formula; space group; case; method; remark; mean density of states in a window of roughly ±0.4 eV centred on EF [states/eV per atom]
PtNi6; C2/m; no spin; PBEsol; doubtful; 2.016
hexagonal AlC2Nb3; P6_3/mmc; -; WC; -; 0.289
orthorhombic NbSn2; Fddd; uniaxial ε_[010] = +1%, ε⊥ = 0; PBE; -; 0.509
monoclinic GeRu5Si2; P2/m; -3% (100) biaxial strain; PBE; doubtful: the average over energy may be far from the value at the Fermi level itself, and can even change the other way; 0.729
tetragonal Ba2O8Pt3Zr2; I4/mmm; at the lattice parameters of Ba2Zr2Ni3O8; PBE; -; 0.416
HfZrMo2N4; P-6m2; +2% biaxial strain in the (0001) plane; LDA; doubtful: the average over energy may be far from the value at the Fermi level itself, and can even change the other way; 0.335
monoclinic ordered Hf0.125Ti0.875Si; Cm; uniaxial strain ∥ [010]: -1.6%; PBE; -; 0.407
Pb3V2O7; I4/mmm; -; PBE; -; 0.356